rVV10 gives Pt2MoSe4Te2 in P-3m1 a bulk modulus B of 55 GPa. GGA-PBEsol predicts that KPN2 in Fd-3m (on the lattice of RbPN2) has a lowest optical phonon frequency at Γ (imaginary shown as negative) of -222.7 cm-1. DFT-LDA predicts that MgKRbO2 in I4mm has a mean atomic volume of 21 Å3/atom. GGA-PBEsol predicts that Ga2AlCa in Cmcm has a near-Fermi-level density of states (DOS, window half-width ≈ 0.2 eV) of 0.378 states/eV per atom. DFT-LDA predicts that Zn2CuAl in P63/mmc has a near-Fermi-level density of states (DOS, window half-width ≈ 0.2 eV) of 0.312 states/eV per atom. vdW-DF3-opt1 gives C in R-3m (+2.4% shear strain between [1-100] and [0001]) (remark: doubtful: the cell may not be fully relaxed) an E_strained − E_unstrained of -0.237 meV per atom and a shearing stress (τ) of -0.186 GPa. PET-OMat-S (machine-learned potential) gives VIn3O4 in Imm2 a mean atomic volume of 20 Å3/atom. GGA-PBEsol predicts that Al5N2P2As in R3m (remark: without LO-TO splitting) has a highest phonon wavenumber at q = 0 (without LO–TO splitting) of 698 cm-1. DFT-LDA predicts that Sc2CaSe4 in I422 has an average electron effective mass of 0.98 m₀. HSE gives LaBaNaCl6 in P3 (on the lattice of NaBaLaBr6) a calculated band gap of 6.0 eV. PET-OMat-S (machine-learned potential) gives Mo3Ag in P2/m a lowest optical phonon frequency at Γ (imaginary shown as negative) of 63.49 cm-1. BEEF-vdW gives NbAgCo3Ni in R3m (remark: doubtful) a formation energy from the elements of 0.0 eV atom⁻¹.